Calculated properties

WMn5 in F-43m, no. 216 | r²SCAN | imaginary part of the dielectric constant due to interband transitions at 0.5 eV 79 | imaginary part of the dielectric constant due to interband transitions at 0.75 eV 51 | imaginary part of the dielectric constant due to interband transitions at 1 eV 55 | imaginary part of the dielectric constant due to interband transitions at 1.25 eV 49 | imaginary part of the dielectric constant due to interband transitions at 1.5 eV 44 | imaginary part of the dielectric constant due to interband transitions at 2 eV 36